Crystal & Symmetry & Case & Theory & Remark & Result \\
\hline
paratellurite (TeO$_{2}$) & - & Sn dopant on a Te site & HSE & further charges may be stable & (0/1−) CTL above the VBM 2.38 eV; (0/1−) CTL below the CBM 1.78 eV; (1−/2−) CTL above the VBM 2.41 eV; (1−/2−) CTL below the CBM 1.75 eV \\
Ca$_{3}$SiN$_{3}$F (001) & C2/c, #15 & outermost layer CaF, subsurface N, from the bulk band edges & r²SCAN & The ionisation energy lies outside the usual range, so it may be wrong & CBM depth below vacuum -1.45 eV \\